Calculated properties

formula	symmetry	case	theory	result
monoclinic Sc4Ge4NO2F27	Pm, No. 6	-	HSE	calculated band-gap energy (incl. SOC) 2.32 eV
tetragonal cobalt nickel platinum hydride Co4Ni7PtH	P4/mmm, No. 123	double counting: fixed, bands: r2scan, kelvin: 600	r2SCAN+DMFT at 600 K with a fixed double counting, paramagnetic	PM-state E_gap (DMFT) 0.0 eV; largest long-lived local moment of the paramagnet along a single axis from dynamical mean-field theory 0.91 μ_B; largest single-axis instantaneous local moment from dynamical mean-field theory 1.63 μ_B